formula & case & theory & remark & result \\
\hline
reaction Mo((CH3)3CN)2Cl2* → Mo((CH3)3CN)Cl2* + (CH3)3CN* on Mo(110) precovered with 3.4 C2H5 per nm² & cell cross-section 1.75 nm^2 & harmonic transition-state theory on r²SCAN+rVV10//rev-vdW-DF2 & the same calculation in rev-vdW-DF2 missed its lab check on clean surfaces' barriers; may be too fast, as any rise to the separated fragments isn't counted & decadic logarithm of the reactive sticking coefficient at 300 °C in the absence of blocking by the layer 0.0 \\
reaction H2O2* → 2 OH* on Ir(111) precovered with 1.9 hfac per nm² & 1.61 nm² cell, hfac: hexafluoroacetylacetonate & r²SCAN+rVV10//rev-vdW-DF2 & not checked against measurements; an adsorbed state may be short-lived; the layer rearranges into a higher form than its reference, and a lower one may exist & reaction energy at infinite separation of the adsorbed species -2.50 eV \\